| formula | space group | system | functional | remark | result |
|---|---|---|---|---|---|
| a-HfO2/a-In3GaZn2O8 stack | - | Hf atom (bonded to 7 O at 2.05 to 2.37 Å; 5.8 Å into the amorphous HfO2 from the interface) in a stack | HSE06 ΔSCF | atoms' shifts narrowly missed their lab check; one small model of the interface; the frozen core made Hf's shifts 21% too large in test molecules | core-level Hf 4f binding-energy shift (relative to the mean line inside the amorphous HfO2) 0.18 eV |
| monoclinic HfO2 | P21/c | C on O's site next to Sn on Hf's site, charge -2, on the O site with 4 Hf at 2.14 to 2.25 Å, atom: Hf with 6 O at 2.08 to 2.27 Å and 1 C at 2.18 Å, 2.2 Å from the defect | r2SCAN ΔSCF | such values missed their lab check, which had only other elements; the frozen core may make Hf's shifts 10 to 20% too large | core-level Hf 4f binding-energy shift (relative to the perfect crystal) -1.35 eV; initial-state part of the Hf 4f shift (relative to the perfect crystal) -1.09 eV; final-state (screening) part of the Hf 4f shift (relative to the perfect crystal) -0.26 eV |
| a-HfO2/a-SiO2 stack | - | Hf atom (bonded to 6 O at 2.01 to 2.46 Å; 6.0 Å into the amorphous HfO2 from the interface) in a stack | HSE06 ΔSCF | atoms' shifts narrowly missed their lab check; one small model of the interface; the frozen core made Hf's shifts 21% too large in test molecules | core-level Hf 4f binding-energy shift (relative to the mean line inside the amorphous HfO2) 0.21 eV |
| ordered Hf0.5Zr0.5O2 | Pc, #7 | gallium substitutional on hafnium, polar orthorhombic phase, Hf and Zr in alternate (001) planes, charge -1, atom: Hf with 7 O at 2.03 to 2.28 Å, 3.7 Å from the defect | PBEsol ΔSCF on r2SCAN geometries | such values missed their lab check, which had only other elements; the frozen core may make Hf's shifts 10 to 20% too large | core-level Hf 4f binding-energy shift (relative to the perfect crystal) -0.33 eV |
| a-HfO2/a-Al2O3 stack | - | Hf atom (bonded to 5 O at 2.02 to 2.46 Å and 1 Hf at 3.43 Å; 1.7 Å from the defect's centre; 4.4 Å into the amorphous HfO2 from the interface) at an O vacancy (charge 0; 3.1 Å into the amorphous HfO2 from the interface) in a stack | HSE06 ΔSCF | atoms' shifts narrowly missed their lab check; one small model of the interface; the frozen core made Hf's shifts 21% too large in test molecules | core-level Hf 4f binding-energy shift (relative to the same atom without the defect) -0.42 eV |
| TiN(001)/m-HfO2(010)/TiN(001) stack with 3.7 extra O atoms per nm² | - | Hf atom (bonded to 8 O at 2.14 to 2.28 Å; 3.1 Å into the monoclinic HfO2(010) from the electrode's outer plane) in a stack | PBEsol ΔSCF on r2SCAN geometries | atoms' shifts narrowly missed their lab check; one small model of the interface; the shift's zero is unsure by a few tenths of an eV; the frozen core made Hf's shifts 21% too large in test molecules | core-level Hf 4f binding-energy shift (relative to the mean line 3 to 5.5 Å from the metal in the monoclinic HfO2(010)) 0.24 eV; initial-state part of the Hf 4f shift (relative to the mean line 3 to 5.5 Å from the metal in the monoclinic HfO2(010)) 0.43 eV; final-state (screening) part of the Hf 4f shift (relative to the mean line 3 to 5.5 Å from the metal in the monoclinic HfO2(010)) -0.19 eV |
| β-silicon nitride | P6_3/m, #176 | hafnium-vacancy pair (Hf(Si)–V(N)), charge +1, on the N site with 3 Si at 1.73 Å, atom: Hf with 4 N at 1.98 to 2.67 Å, part of the defect | PBEsol ΔSCF on r2SCAN geometries | such values missed their lab check, which had only other elements; the frozen core may make Hf's shifts 10 to 20% too large | core-level Hf 4f binding-energy shift (relative to Hf on Si's site at charge 0) 1.04 eV |
| HfO2/SiO2/Si(110) | - | Hf atom (bonded to 6 O at 2.01 to 2.20 Å; 5.0 Å into the amorphous HfO2 from the SiO2/HfO2 interface nearest the channel's upper face) in a stack | HSE06 ΔSCF | atoms' shifts narrowly missed their lab check; one small model of the interface; a final state kept from drawing electrons into an empty level; the frozen core made Hf's shifts 21% too large in test molecules | core-level Hf 4f binding-energy shift (relative to the mean line inside the amorphous HfO2) 0.19 eV |
| orthorhombic Hf0.5Zr0.5O2 sandwiched between W(001) electrodes with 6.0 additional O atoms/nm² | - | Hf atom (bonded to 6 O at 1.95 to 2.74 Å and 1 F at 2.23 Å; bonded to the added F; 3.2 Å into the orthorhombic Hf0.5Zr0.5O2 from the electrode's outer plane that the polarization points away from) at F on O's site (1.9 Å into the orthorhombic Hf0.5Zr0.5O2 from the electrode's outer plane that the polarization points away from) in a stack | LAK ΔSCF on r2SCAN geometries | atoms' shifts narrowly missed their lab check; one small model of the interface; the stack has a lower, rebuilt form; the shift's zero is unsure by a few tenths of an eV; the frozen core made Hf's shifts 21% too large in test molecules | core-level Hf 4f binding-energy shift (relative to the mean line 3 to 5.5 Å from the metal in the orthorhombic Hf0.5Zr0.5O2 without the defect) -0.09 eV |
| corundum (aluminum oxide) | - | hafnium-hydrogen pair (Hf(Al)–H(i)), charge 0, atom: Hf with 1 H at 1.73 Å and 6 O at 2.01 to 2.18 Å, part of the defect | HSE06 ΔSCF on r2SCAN geometries | such values missed their lab check, which had only other elements; the frozen core may make Hf's shifts 10 to 20% too large | core-level Hf 4f binding-energy shift (relative to Hf on Al's site at charge +1) -1.62 eV |
| o-Hf0.5Zr0.5O2(100)/a-SiO2 heterostructure | - | Hf atom (bonded to 7 O at 2.06 to 2.46 Å; 2.0 Å from the defect's centre; 1.4 Å into the orthorhombic Hf0.5Zr0.5O2 from the interface) at an O vacancy (charge +2; 0.3 Å into the orthorhombic Hf0.5Zr0.5O2 from the interface) in a stack | PBEsol ΔSCF on HSE06 geometries | atoms' shifts narrowly missed their lab check; one small model of the interface; the alloy is an ordered stand-in; includes a wider rearrangement of the stack; atoms move off their sites; the defect has rebonded away from its first site; the frozen core made Hf's shifts 21% too large in test molecules | core-level Hf 4f binding-energy shift (relative to the mean line inside the orthorhombic Hf0.5Zr0.5O2 without the defect) 0.76 eV; initial-state part of the Hf 4f shift (relative to the mean line inside the orthorhombic Hf0.5Zr0.5O2 without the defect) 0.67 eV; final-state (screening) part of the Hf 4f shift (relative to the mean line inside the orthorhombic Hf0.5Zr0.5O2 without the defect) 0.09 eV |
| IGZO | P2/m, #10 | hafnium-hafnium pair (Hf(In)–Hf(In)), Ga and Zn ordered in rows, charge +2, on the In site with 6 O at 2.17 to 2.23 Å, atom: Hf with 7 O at 2.08 to 2.30 Å, part of the defect | PBEsol ΔSCF on r2SCAN geometries | such values missed their lab check, which had only other elements; the frozen core may make Hf's shifts 10 to 20% too large | core-level Hf 4f binding-energy shift (relative to Hf on Ga's site at charge +1) 0.61 eV |
| HfO2/GaAs(110) stack | - | Hf atom (bonded to 7 O at 2.06 to 2.27 Å; 5.2 Å into the amorphous HfO2 from the interface) in a stack | PBEsol ΔSCF on HSE06 geometries | atoms' shifts narrowly missed their lab check; one small model of the interface; a final state kept from drawing electrons into an empty level; the frozen core made Hf's shifts 21% too large in test molecules | core-level Hf 4f binding-energy shift (relative to the mean line inside the amorphous HfO2) 0.15 eV; initial-state part of the Hf 4f shift (relative to the mean line inside the amorphous HfO2) 0.16 eV; final-state (screening) part of the Hf 4f shift (relative to the mean line inside the amorphous HfO2) -0.01 eV |
| amorphous HfO2 film on a monolayer of MoS2 | - | Hf atom (bonded to 6 O at 1.96 to 2.34 Å; 2.2 Å into the amorphous HfO2 from the interface) in a stack | PBEsol ΔSCF on HSE06+D3(BJ) geometries | atoms' shifts narrowly missed their lab check; one small model of the interface; the frozen core made Hf's shifts 21% too large in test molecules | core-level Hf 4f binding-energy shift (relative to the mean line inside the amorphous HfO2) -0.20 eV; initial-state part of the Hf 4f shift (relative to the mean line inside the amorphous HfO2) -0.17 eV; final-state (screening) part of the Hf 4f shift (relative to the mean line inside the amorphous HfO2) -0.03 eV |
| a-HfO2/a-InGa3Zn2O8 stack | - | Hf atom (bonded to 8 O at 2.04 to 2.57 Å; 3.4 Å into the amorphous HfO2 from the interface) in a stack | HSE06 ΔSCF | atoms' shifts narrowly missed their lab check; one small model of the interface; the frozen core made Hf's shifts 21% too large in test molecules | core-level Hf 4f binding-energy shift (relative to the mean line inside the amorphous HfO2) 0.15 eV |
| HfO2 on In-terminated InP(001) | - | Hf atom (bonded to 6 O at 2.01 to 2.25 Å; 1.8 Å into the amorphous HfO2 from the interface) in a stack | PBEsol ΔSCF on HSE06 geometries | atoms' shifts narrowly missed their lab check; one small model of the interface; the frozen core made Hf's shifts 21% too large in test molecules | core-level Hf 4f binding-energy shift (relative to the mean line inside the amorphous HfO2) 0.01 eV; initial-state part of the Hf 4f shift (relative to the mean line inside the amorphous HfO2) 0.08 eV; final-state (screening) part of the Hf 4f shift (relative to the mean line inside the amorphous HfO2) -0.07 eV |
| HfO2 on Si(001) | - | Hf atom (bonded to 6 O at 1.98 to 2.17 Å; 2.2 Å into the amorphous HfO2 from the interface) in a stack | PBEsol ΔSCF on HSE06 geometries | atoms' shifts narrowly missed their lab check; one small model of the interface; the frozen core made Hf's shifts 21% too large in test molecules | core-level Hf 4f binding-energy shift (relative to the mean line inside the amorphous HfO2) -0.20 eV; initial-state part of the Hf 4f shift (relative to the mean line inside the amorphous HfO2) -0.11 eV; final-state (screening) part of the Hf 4f shift (relative to the mean line inside the amorphous HfO2) -0.09 eV |